DFT results

Crystal	System	Functional	Local moment on the solute [μB]	Change in the total moment from the defect [μB]
fcc Ni	Mn–vacancy pair (MnNi–VNi), in the lowest form on its migration path	PBEsol	3.0	2.1
body-centered cubic Ta	Co–vacancy pair (CoTa–VTa), in the lowest form on its migration path	r2SCAN	1.3	0.3